At the HSE06@PBE level, ordered Cd$_{0.5}$Zn$_{0.5}$S (P3m1, No. 156) (+1% uniaxial deformation along [0001]) shows a theoretical smallest direct gap of 2.375 eV.